First-principles data

Task: estimate the LDA on r2SCAN+rVV10 geometries result for a polar Pca2_1 Hf$_{0.5}$Zr$_{0.5}$O$_2$(001) slab between the Ti faces of two TiN(111) electrodes shorted together (8 cation planes thick, ordered alloy, rock-salt TiN strained to fit the film, abrupt single-domain model, polarization counted from cubic fluorite, with Nb in place of all the outermost cations and 1/2 O added for each outermost cation at its top interface, polarized toward the top interface) (remark: not checked against measurements; the reference film became distorted at an interface).
Answer: ΔΦ$_{Bn}$ (top interface, vs. stoichiometric interface) 0.80 eV

Q: What does BEEF-vdW on rev-vdW-DF2 geometries give for an ordered monolayer of the amine C4H11N (R-NH2 → RNH2*, R = butyl) on bare RuO2(110) (3.4 molecules per nm², 2 per cell) (remark: this kind of calculation missed its lab check; r2SCAN+rVV10's magnetism here may be an artefact; such changes were mostly too negative; without spin, though the layer may be magnetic)?
A: The change in work function after coating (Δφ) is -1.94 eV.

Q: What does r2SCAN ΔSCF on r2SCAN+rVV10 geometries give for a surface Ti atom (bonded to 5 O, and to O of the adsorbate; 1.5 Å below the adsorbate-free surface's top heavy atom) beside intact adsorbed BuPO3H2 on surface-hydroxylated anatase TiO$_2$(001) (4.7 OH_t/nm²) (adsorbate coverage of 0.78 per nm²) (remark: its lab check passed, but had no case like this; the real surface's full reconstruction is left out; its calibration, in a metal, may not carry over; less sure for a transition metal in a compound)?
A: The BE(Ti 2p3/2) relative to E$_{vac}$ of the surface prior to adsorption (single-line experimental calibration) is 463.64 eV.

Q: What does HSE06 on r2SCAN geometries give for a Zn atom (bonded to 5 O; 3.95 Å from the defect) at an O vacancy (charge 0; the missing O was bonded to 1 In and 3 Zn; nearest metals In at 1.4 Å, Zn at 1.9 Å, Zn at 2.0 Å, Zn at 2.2 Å and Zn at 3.2 Å) in amorphous oxide with a metal composition of In:Ga:Zn = 2:1:3 (remark: such values missed their lab check; a learned potential made the glass)?
A: The nuclear quadrupole coupling constant C_Q of ⁶⁷Zn is -31.9 MHz.

Task: estimate the optB88-vdW//rev-vdW-DF2 result for the reaction Ir(MeCp)* + O* → Ir* + cyclo[C(CH3)CH(O)CHCHCH]* on Ir(100) (remark: this method puts whole depositions too far uphill).
Answer: reaction energy at infinite separation of the adsorbed species 0.72 eV

Task: estimate the HSE06 hybrid DFT result for Cu at the Ga position in zinc-blende GaP (space group F$\bar{4}$3m, no. 216) (μ$_{tot}$(q = 0) = 2 μB, μ$_{tot}$(q = -1) = 1 μB) (remark: the carrier changes its orbital on the way; such barriers missed their lab check, and real ones can be far lower).
Answer: activation barrier for capture of a hole at charge -1, Marcus model 0.10 eV

Q: What does r2SCAN meta-GGA give for a free-standing 1.03 nm thick (100) film of OsSi (space group Pm-3m) (7 atomic layers, both faces Si-terminated) (remark: this method missed its lab check on elements' work functions; magnetic here, unlike the bulk, perhaps spuriously)?
A: The Φ is 5.19 eV.

Q: What does HSE06 hybrid DFT give for Ga at the Sn position neighboring Ga at the Sn position in rutile SnO$_2$ (lowest formation energy configuration for each q) (remark: not checked against measurements)?
A: The relaxation volume in charge state -1 with the Fermi level at the valence band maximum is -7.1 Å3 and the V$_{rel}$ (q = -1, E$_F$ = CBM) is -15.9 Å3.

Q: What does PBE0-D3(BJ)//ωB97X-D3(BJ) give for the gas-phase oxidative-addition pathway from Mo(CH$_2$CHCHCH$_2$)$_2$ + H$_2$ to MoH$_2$(CH$_2$CHCHCH$_2$)$_2$ (remark: the same calculation in ωB97M-V missed its lab check on activation energies; a lower saddle may exist)?
A: The H(TS) − H(separated reactants) at 298 K for triplet step 2 of 2 is 9.5 kJ/mol.

Q: What does r2SCAN meta-GGA give for N on O's site in monoclinic ZrO2 (space group P21/c) (on the O site with 3 Zr neighbours at a mean 2.09 Å, net spin 0 μB at charge +3 and 1 μB at charge +2, in a metastable form at charge +2) (remark: one charge is never the lowest (negative U); the spin is unsure; a lower electronic state was found; one vibration describes it poorly; from an extrapolated curve; such barriers missed their lab check, and real ones can be far lower)?
A: The classical barrier for electron capture at charge state +3 (configuration-coordinate diagram) is 0.01 eV.

Q: What does r2SCAN+rVV10//rev-vdW-DF2 give for BH3 adsorbed on Mo(110) precovered with 2.3 acac per nm² (1.75 nm² cell, acac: acetylacetonate) (remark: the same calculation in rev-vdW-DF2 missed its lab check on clean surfaces; the layer has a lower arrangement that the search missed)?
A: The adsorption energy ΔE$_{ads}$ (exothermic negative) is -3.22 eV.

Task: estimate the RPBE on r2SCAN geometries result for Pt solute in HfB$_2$ (space group P6/mmm, no. 191) (chemical-potential range limited by precipitation of the pure elements or by vacancies forming spontaneously, without other compounds as competing phases) (remark: the same calculation in r2SCAN missed its lab check; may not be converged with the cell's size; this route is in doubt).
Answer: equilibrium activation energy Q for diffusion via Hf vacancies in the Hf-rich limit, measured from its lowest-energy site 11.54 eV and activation energy for Hf-vacancy-mediated diffusion at equilibrium under B-rich conditions, referenced to the most stable site 5.58 eV

Q: What does r2SCAN+rVV10 give for the reaction 1/2 S2(g) → S(surface) on initially bare Au(100), after adsorbing 3.0 S per nm² (1.34 nm² cell) (remark: this method missed its lab check)?
A: The avg. reaction energy, zero to current coverage is -1.54 eV and the incremental reaction energy, averaged from 0.7 per nm² up to this coverage is -1.56 eV.

Task: estimate the PBEsol on r2SCAN geometries result for Pt migration by the vacancy mechanism in Ni2Al3 (space group P-3m1) (on Al's site, paired with a vacancy of Al) (remark: not checked against measurements; an upper bound; activation energies built on it missed their lab check).
Answer: barrier to migration parallel to the (001) plane 1.50 eV, upper-bound activation energy for migration in three dimensions 2.33 eV and E$_{saddle}$,max (solute hops) − E$_{min}$ (solute–vacancy pair) 1.36 eV

Task: estimate the rev-vdW-DF2//r2SCAN+rVV10 result for the etch step *HfF + HF(g) → *HfF-F + H (on 1 O), where F is shared with Hf (HF splitting its H-F bond; once the site has reacted with 1 HF) on clean monoclinic HfO$_2$($\bar{1}$11) surface (1.31 nm² slab cell) (remark: not checked against measurements; a higher saddle may lie on the way; the saddle covers only a later part of the step).
Answer: reaction barrier with respect to the path's starting point 0.09 eV and ΔE$_{TS}$ (relative to the separated reactants) -1.20 eV

Task: estimate the rev-vdW-DF2 result for the elementary step HCOOH* → COOH* + H* on the Ru(10$\bar{1}$5) surface precovered by 1.2 chd nm⁻² (1.69 nm² cell, chd: 1,3-cyclohexadiene) (remark: this method missed its lab check on clean surfaces' barriers; the saddle is mainly another motion than the bond's breaking).
Answer: E$_{TS}$ − E$_{IS}$, with the adsorbed reactant as initial state 0.16 eV and transition-state energy relative to the separately adsorbed products 0.81 eV

Task: estimate the r2SCAN meta-GGA result for Be (space group P63/mmc) (in tension along [0001], other stresses relaxed) (remark: this method missed its lab check).
Answer: ideal tensile strength (ITS, first local maximum in true stress) 24.9 GPa and ideal strength to Young's modulus ratio 0.062

Q: What does harmonic transition-state theory on r2SCAN+rVV10//rev-vdW-DF2 give for SiH$_2$I$_2$* dissociation to SiHI$_2$* + H* on the (112) face of Si-terminated tetragonal MoSi$_2$ carrying 1.8 C$_6$H$_6$ per nm² (slab cell with a surface area of 1.65 nm²) (remark: the same calculation in rev-vdW-DF2 missed its lab check on clean surfaces' barriers)?
A: The log10 of the rate constant of the forward reaction in s⁻¹ at 200 °C is 8.9, the log10 of the rate constant of the forward reaction in s⁻¹ at 300 °C is 9.5, the log10 of the rate constant of the forward reaction in s⁻¹ at 400 °C is 9.9 and the log10 of the unblocked reaction probability per gas-surface encounter at 300 °C (no blocking by the layer) is -1.5.

Task: estimate the RPBE//r2SCAN+rVV10 result for the etch step (*O)3Si(CH3) + HF(g) → (*O)2SiF(CH3) + *OH (HF breaking the Si-O back bond) on α-cristobalite SiO2(101) with 4.9 Si-CH3 per nm² (1.63 nm² cell) (remark: r2SCAN+rVV10 missed its lab check on barriers; a higher saddle may lie on the way; the saddle covers only a later part of the step; the saddle covers only part of the step).
Answer: activation energy of the reverse reaction 0.23 eV

Task: estimate the r2SCAN+rVV10 result for an S vacancy plus H close to the interface between amorphous Al$_2$O$_3$ and a MoS$_2$ monolayer (1.5 Å from interface 1 in monolayer MoS$_2$) (remark: one site in one model; the passivant doesn't stay bonded at the defect; its depth differs with its charge; the same calculation in HSE06 missed its lab check).
Answer: Fermi level at the +1/0 charge-state crossover, relative to the monolayer MoS$_2$ VBM 0.64 eV

Task: estimate the r2SCAN+rVV10 result for the band of the Si-N stretch of NH2 bonded to Si (the higher in wavenumber of 2 such; 2 modes per cell) at the reacting site after the step N-H* + Hf(NMe2)4 → N-Hf(NMe2)3* + HNMe2 on β-Si$_3$N$_4$(0001) (NH$_2$: 6.0 nm⁻², NH: 6.0 nm⁻²) (1.5 nm² per periodic cell) (remark: such values missed their lab check in r2SCAN+rVV10; the product may have lower forms).
Answer: intensity-weighted average harmonic wavenumber 862 1/cm and harmonic vibrational frequency upon H-to-D isotopic substitution 819 1/cm

Task: estimate the PBEsol on r2SCAN geometries result for Zr migration by the vacancy mechanism in WSi2 (space group I4/mmm) (on W's site, paired with a vacancy of W) (remark: not checked against measurements; may not be converged with the cell's size).
Answer: E$_b$(solute–vacancy), with E$_b$ > 0 for attraction 0.07 eV

Task: estimate the r2SCAN molecular dynamics result for the recoil ejection of F from the surface of F/W(110) at a coverage of 14.2 atoms/nm² (individual trajectory of fluorine recoiling perpendicularly outward from the very top of the slab, initial kinetic energy 5.66 eV, 2 F–W bonds to the surface, 0 K, 0.85 nm² cell).
Answer: normal kinetic energy of the F atom at 7.38 fs 4.44 eV, normal kinetic energy of the F atom at 16.2 fs 2.82 eV, normal kinetic energy of the F atom at 25.38 fs 1.83 eV, normal kinetic energy of the F atom at 39.2 fs 1.20 eV and normal kinetic energy of the F atom at 55.61 fs 0.93 eV

Q: What does r2SCAN on r2SCAN+rVV10 geometries give for one H2O molecule in amorphous As$_2$Se$_3$ network (most stable site in a single supercell, center 3.11 Å from the nearest unperturbed host atom, shortest guest–host distance d(H–Se) = 2.57 Å) (remark: not checked against measurements; a learned potential made the glass)?
A: The dissolution energy (referenced to the free gas, negative if favorable) is -0.48 eV.